First-principles data

Formula & Symmetry & Case & Functional & Remark & Result \\
\hline
MnP-type NiSi(010) / 7 atomic planes of N-terminated rock-salt TiN(111) / bcc W(110) junction & - & listed from the bottom up, matched at 4:15:16 surface cells, strained by up to 4.1%, close-packed rows parallel & r²SCAN & an idealized interface; a lower structure may exist & interlayer spacing (between the TiN and the upper W) 1.33 Å; shortest N-W distance (between the TiN and the upper W) 2.09 Å; shortest Ti-W distance (between the TiN and the upper W) 2.72 Å \\
F-43m InP host with sulfur incorporated at 1.56% of the phosphorus lattice positions (3.1×10²⁰ cm⁻³) & - & periodic array of neutral dopants, at the undoped r2SCAN+rVV10 lattice, no spin-orbit coupling & LAK on r2SCAN geometries & the same calculation in HSE06 missed its lab check; the sampled k-points may miss some valleys & rise of the absorption edge (undoped host with as many electrons in jellium) 0.806 eV; optical effective mass (undoped host with as many electrons in jellium) 0.280 m_e; unscreened plasma energy (undoped host with as many electrons in jellium) 1.23 eV \\
bare Ru(0001) & - & reaction HfCl4 → HfCl3* + Cl* at a full inhibitor layer of 1,3-dimethylimidazol-2-ylidene (bound by IMe → C5H7N2* + ½ H2; 3.8 per nm²), 1.57 nm² cell & rev-vdW-DF2//r2SCAN+rVV10 & not checked against measurements & reaction energy (from the separated reactants to the adsorbed products) 0.90 eV \\
InGaZnO$_4$ in a low-density amorphous state at 5.24 g/cm³ & - & O atom (bonded to 1 In, 1 Ga and 1 Zn; 2.14 Å from the defect) at interstitial H (charge +1; as a hydroxyl; nearest metals Ga at 2.4 Å, Zn at 2.5 Å, Ga at 2.7 Å, Ga at 3.4 Å and Zn at 3.5 Å) & r²SCAN & such values missed their lab check; a learned potential made the glass & quadrupole coupling C_Q of ¹⁷O 4.33 MHz; field-gradient asymmetry η 0.86 \\
SiCl$_2$OCH$_3$/TaSi$_2$(10-12) (Si-terminated) & - & - & rev-vdW-DF2 & this method missed its lab check & formation energy (against CH4(g), H2O(g), SiH4(g), HCl(g) and H2(g)) -2.70 eV \\
a-In–Ga–Zn–O with cation ratio In:Ga:Zn = 4:2:3 & - & O atom (bonded to 2 Ga and 2 Zn; 2.70 Å from the defect) at an O vacancy (charge +2; the missing O was bonded to 1 In, 1 Ga and 2 Zn; nearest metals Zn at 2.3 Å, Zn at 2.3 Å, Ga at 2.9 Å, Ga at 3.2 Å and In at 3.7 Å) & HSE06 on r2SCAN geometries & such values missed their lab check; a learned potential made the glass; includes a lasting rearrangement of the glass & quadrupole coupling C_Q of ¹⁷O 4.10 MHz \\
reaction CH$_3$CH$_2$OH* + Cl* → CH$_3$CH$_2$O* + HCl* on the Rh(111) surface & - & - & rev-vdW-DF2 & this method missed its lab check; a lower path, on which other bonds change too, may exist & activation barrier from the separately adsorbed reactants 1.74 eV \\
gas-phase dissociative ionization e⁻ + nBuNH2 → CH3CH2CH2CHNH2 + H⁺ + 2 e⁻ & - & parent molecule: butylamine & B2GP-PLYP-D3(BJ)//ωB97X-D3(BJ) & this method's mean absolute error is over its lab check's limit & thermochemical threshold energy at 0 K 17.37 eV \\
reaction C$_2$H$_5$* + O* → CH$_3$CH* + OH* on the Ir(111) surface & - & - & optB88-vdW//rev-vdW-DF2 & the same calculation in rev-vdW-DF2 missed its lab check & activation barrier from the separately adsorbed reactants 1.24 eV \\
amorphous Ga-Zn mixed oxide with a molar Ga-to-Zn ratio of 1:2 & - & O atom (of a hydroxyl; neighbours Ga at 1.92 Å (which has 4 O), Zn at 2.08 Å (4 O), Zn at 2.22 Å (5 O); H at 0.970 Å; 0.97 Å from the defect) at interstitial H (charge +1; as a hydroxyl; nearest metals Ga at 2.4 Å, Zn at 2.5 Å, Zn at 2.6 Å, Ga at 2.8 Å and Zn at 3.1 Å) & r²SCAN & not checked against measurements; a learned potential made the glass; without the cell's charged background, about 0.2 eV higher per unit of positive charge; with the core hole its sign may differ & initial-state O 1s binding-energy shift (relative to its element's mean in the defect-free film) 1.59 eV; initial-state O 1s binding-energy shift (relative to the same atom without the defect) 2.12 eV \\
5-atom Au cluster on the Ta(110) surface & - & lowest heaped or upright form & r2SCAN+rVV10 & - & shortest Au-Au distance within the cluster 2.72 Å; shortest distance to a surface Ta atom 2.68 Å; net Bader charge on the cluster -2.87 e; net Hirshfeld spin moment on the cluster 0.0 μB; adhesion energy against the free cluster frozen in this shape (positive if bound) 15.08 eV \\
4H-SiC & No. 186 & rhodium-for-silicon substitution (Rh$_{\mathrm{Si}}$), on the hexagonal site of Si, net spin 0 μB at charge +1 and 1 μB at charge 0 & HSE06 + one-dimensional multiphonon theory & from an extrapolated curve; other routes probably dominate; such values missed their lab check badly, and real capture can be far faster & direct multiphonon capture cross-section at 300 K (electron capture at charge +1) 5.7e-20 cm²; direct multiphonon capture cross-section at 150 K (electron capture at charge +1) 5.8e-20 cm²; direct multiphonon capture cross-section at 450 K (electron capture at charge +1) 1.1e-19 cm²; direct multiphonon capture coefficient at 300 K (electron capture at charge +1) 1.1e-12 cm³/s; activation energy of the capture cross-section near 300 K (electron capture at charge +1) 0.02 eV \\
Mo & No. 229 & Au_Mo at the 71° mixed 1/2⟨111⟩ dislocation, Burgers vector 1/2⟨111⟩, line along ⟨111⟩, glide plane (110), one defect per 8.1 Å of line & r2SCAN on PBEsol geometries & this method missed its lab check in other metals & binding energy to the dislocation (positive if they attract) 1.05 eV \\
wurtzite GaN & No. 186 & sodium-for-gallium substitution (Na$_{\mathrm{Ga}}$), net spin 2 μB at charge 0 and 1 μB at charge -1 & r²SCAN & this method missed its lab check & transition level above valence band (0/-1) 0.47 eV; transition level below conduction band (0/-1) 1.89 eV \\
Ga diffusion along the Σ9 (221)[1-10] symmetric tilt grain boundary in fcc Al & - & - & RPBE & the same calculation in r2SCAN missed its lab check & energy of the substitutional Ga above the most stable state of Ga there 0.00 eV; energy of the pair of substitutional Ga and a vacancy on Al sites above the most stable state of Ga there 0.42 eV; energy of the Ga interstitial or interstitialcy above the most stable state of Ga there 0.48 eV \\
a-Si:H with C_H = 10 at.% (simulation cell: H$_{12}$Si$_{108}$) & - & one Ne atom, at one cell's lowest site, centred 2.27 Å from the nearest atom of the undisturbed glass, closest contact Ne to H 2.35 Å, at rest & r2SCAN+rVV10 & a learned potential made the glass & harmonic wavenumber of the guest with the glass held still (highest mode) 140 cm-1; harmonic wavenumber of the guest with the glass held still (2nd highest mode) 50 cm-1; harmonic wavenumber of the guest with the glass held still (3rd highest mode) 40 cm-1 \\
SiH3N(C(CH3)(NCH(CH3)2))(CH(CH3)2) adsorbed on Ni-terminated δ-Ni2Si(100) (axes b < a < c) & - & - & optB88-vdW//rev-vdW-DF2 & the same calculation in rev-vdW-DF2 missed its lab check & adsorption energy (negative if bound) -2.74 eV; formation energy (against CH4(g), NH3(g), SiH4(g) and H2(g)) 3.63 eV \\
H$_3$O⁺-mediated hydrolytic cleavage of the Si–Si bond in the silicon model cluster Si(SiH$_3$)F$_2$-SiH$_3$ in aqueous acid & - & 3 further explicit waters, etchant at 1 mol/L, direct path with no adduct & DLPNO-CCSD(T)/CBS//B3LYP-D4 plus ωB97M-V/SMD solvation & this method missed its lab check; probably too high, as the hydronium must stay beside the bond & Gibbs energy barrier at 25 °C (largest rise from the reactants or any minimum reached first) 165.4 kJ/mol; log10 of the Eyring rate per bond in s⁻¹ (25 °C, 1 mol/L of etchant) -16.2 \\
unimolecular decomposition of the free SnF$_2$(OH) cation to F + SnF(OH)⁺ & - & - & ωB97M-V//ωB97X-D3(BJ) & not checked against measurements & dissociation energy at 0 K 3.52 eV \\
a bilayer of MoSSe (S-Mo-Se from the bottom) in AbA BcB stacking & - & sites lettered from the bottom, anions in capitals & r2SCAN+rVV10 & - & interlayer spacing between the facing atomic planes 3.159 Å; interlayer shear mode of rigid layers 19.4 cm-1; interlayer breathing mode of rigid layers 31.9 cm-1 \\
free pair of neutral lithium and sulfur atoms & - & lowest electronic state found, relative to the separate atoms & scalar-relativistic PBE0 & not checked against measurements & interaction energy (0.6 Å apart) 92.21 eV; interaction energy (0.7 Å apart) 55.96 eV; interaction energy (0.8 Å apart) 36.19 eV; interaction energy (0.9 Å apart) 24.64 eV; interaction energy (1 Å apart) 17.01 eV; interaction energy (1.1 Å apart) 11.32 eV \\
clean W(110) surface & - & reaction benzaldehyde → C7H5O* + H* (by C-H scission), 1.13 nm² cell, gas at 10 Pa & transition-state theory on r2SCAN+rVV10 & this method missed its lab check on sticking probabilities; a lower path may exist; assumes that the H is carried off & log10 of the net rate per site in s⁻¹, ignoring competing reactions (150 °C) 4.4; log10 of the net rate per site in s⁻¹, ignoring competing reactions (250 °C) 4.3; log10 of the net rate per site in s⁻¹, ignoring competing reactions (350 °C) 4.3; log10 of the net rate per site in s⁻¹, ignoring competing reactions (450 °C) 4.3 \\
SiH3Cl adsorbed on Si-terminated IrSi(011) (axes b < a < c) & - & - & detailed balance with unit sticking on rev-vdW-DF2 & this method missed its lab check on binding energies; some starts fell apart, so it may be short-lived & log10 of the desorption rate constant in s⁻¹ (200 °C) 11.3; log10 of the desorption rate constant in s⁻¹ (300 °C) 11.9; log10 of the desorption rate constant in s⁻¹ (400 °C) 12.2 \\
GaAs(110)-supported Al_5 cluster (bare support) & - & unreacted with the surface & r2SCAN+rVV10 & this method missed its lab check; the flat form isn't level & energy of the heaped or upright form less the flat-lying form 0.74 eV \\